DFT results

1. CoZnS2 (112) surface (No. 115): DFT (r2SCAN) surface energy 0.71 J/m2